ωB97M-V/SMD//B3LYP-D4 predicts that the third transition state in the aqueous cleavage of the Ge-N bond of GeF3-NH2 (a cluster model of the oxidised surface of a nitride of Ge) by HF2⁻ (3 further explicit waters, etchant at 1 mol/L, associative path; at this point: 3 H transfers) has a Wiberg bond index (WBI) for the Ge-N bond to the departing group of 0.71, a q_IAO(central Ge) of 1.82 e and a q_IAO(leaving N) of -0.88 e.
optB88-vdW//rev-vdW-DF2 gives the reaction Ir(CH2CHCH2)* → Ir* + CH2CHCH2* on Si-terminated IrSi(011) (axes b < a < c) precovered with 15.3 Si per nm² (1.57 nm² cell) (remark: this method puts whole depositions too far uphill; the surface itself rearranges; an adsorbed state may be short-lived; the layer is metastable) a surface reaction energy ΔE, each adsorbate in its own cell of 0.20 eV.
r²SCAN + Kubo-Greenwood on PBEsol geometries gives randomly placed In atoms on Rh sites in cubic rhodium metal (space group Fm-3m) (12.0 per 100 lattice sites, atoms at rest, averaged over directions) a residual (zero-temperature) resistivity of 42.8 uOhm cm and a ratio of residual resistivity ρ0 to defect content of 3.6 μΩ cm per % of sites.
ωB97M-V/SMD//B3LYP-D4 gives the aqueous cleavage of the Ge-O bond of Ge(OGeH3)2(OH)-OGeH3 (a cluster model of GeO2) by HF2⁻ (3 further explicit waters, etchant at 1 mol/L, associative path) (remark: this method missed its lab check) an effective activation Gibbs energy at 25 °C (maximum rise above the lowest preceding minimum, reactants included) of 35.8 kJ mol⁻¹, a log10(k_Eyring/s⁻¹) per bond at 25 °C with 1 mol/L etchant of 6.5 and a base-10 logarithm of the second-order rate constant per bond in L/(mol·s) from the Eyring equation at 25 °C and infinite dilution of 6.5.
binary-encounter-Bethe (BEB) theory on G0W0 levels//ωB97X-D3(BJ) gives gaseous GeMe(OMe)3 (name: trimethoxy(methyl)germane) (remark: not checked against measurements) a total electron-impact ionization cross section at 100 eV of 20.3 Å², a total electron-impact ionization cross section at 200 eV of 16.5 Å², a total electron-impact ionization cross section at 500 eV of 9.84 Å² and a total electron-impact ionization cross section at 1000 eV of 6.00 Å².
DFT-r2SCAN predicts that F on O's site next to Y on Ti's site in anatase TiO2 (space group I41/amd) (in its lowest form at each charge) (remark: not checked against measurements) has an algebraically smallest eigenvalue of Pij, the elastic dipole tensor, in the 0 charge state (positive if the crystal expands) of 16.9 eV, a median of the three elastic dipole tensor eigenvalues for the defect with charge 0 (positive when the crystal tends to expand) of 19.0 eV and a largest principal value of the elastic dipole tensor in charge state 0 (positive for lattice expansion) of 25.5 eV.
PBE0-D3(BJ)/SMD//B3LYP-D4 with no outer waters and a literature proton hydration energy predicts that the acid-base equilibrium Bi(C4H4O6)(H2O)5⁺ = Bi(C4H3O6)(H2O)3⁰ + 2 H2O + H⁺ in aqueous medium (ligand, in any protonation state: L-tartrate) (remark: the same calculation in ωB97M-V/SMD missed its lab check; the method's mean absolute error on like measurements is 4.1 log units) has an acid dissociation exponent at 25 °C of -0.4.
DFT-r2SCAN gives wurtzite Al0.75Sc0.25N with 4.17% of the anions replaced by P (stress-free, one quasi-random Al36Sc12P2N46 cell, uniform polarization reversal through the layered hexagonal structure) (remark: the same calculation in r2SCAN+rVV10 missed its lab check; real films switch at far lower fields) an intrinsic coercive field from max. dE/dP along the path, forward switching of 23.3 MV/cm and an ideal coercive field from the steepest point of the switching energy profile, backward of 20.6 MV/cm.
r²SCAN+rVV10 on r²SCAN geometries gives an additional cobalt atom in the amorphous Al3O3N matrix (charge 0, mean over cells) (remark: not checked against measurements; a learned potential made the glass; a lower path may be missing; charge or spin leaves the guest in some cells; an electronic state is unsure) a migration barrier over 10 Å from the lowest-energy site of 1.99 eV.
r²SCAN on r²SCAN+rVV10 geometries gives a surface O atom (bonded to Si, and to Si of the adsorbate; 0.3 Å below the adsorbate-free surface's top heavy atom) beside the adsorbed product of the step O-SiH2Me* + O3 → O-SiHMe(OOOH)* (earlier: SiH3Me binds at O-H and loses H as H2) on α-cristobalite SiO2(101) with 4.9 single silanols per nm² (coverage 0.61 per nm²) (remark: the product may have lower forms) a ground-state partial charge on O from Bader analysis of -1.64 e and a Q_Bader of O (final state, incl. core-hole charge) of -0.92 e.
ωB97M-V/SMD//B3LYP-D4 predicts that INT1 for F⁻-mediated Zr–O bond cleavage in Zr(OH)3–OZr(OH)3 (ZrO2 cluster model) in water (1 further explicit water, etchant at 1 mol/L, a path on which the metal first binds the new group; at this point: with the bond whole and a new group other than water on the metal) has a Wiberg bond index (WBI) for the Zr-O bond to the departing group of 0.85, a q_IAO(central Zr) of 1.77 e, a q_IAO(leaving O) of -0.86 e and a Zr–F Wiberg index for the newly created bond of 0.60.
DFT-HSE06 gives the bismuth-fluorine pair (Bi_Si–F_i) in diamond cubic silicon (space group Fd-3m) (in its lowest form at each charge) a change in defect formation energy at -1.5% volumetric strain under hydrostatic deformation, charge state 0 of 212 meV, a change in defect formation energy at +1.5% volumetric strain under hydrostatic deformation, charge state 0 of -206 meV, a formation energy relative to the unstrained crystal at -2% biaxial strain in the (001) plane, most stable orientation, defect charge 0 of 356 meV, a formation energy relative to the unstrained crystal at +2% biaxial strain in the (001) plane, most stable orientation, defect charge 0 of -343 meV, a change in defect formation energy at -1% strain under uniaxial stress along [110] for charge state 0, most favorable orientation of 80 meV and a change in defect formation energy at +1% strain under uniaxial stress along [110] for charge state 0, most favorable orientation of -84 meV.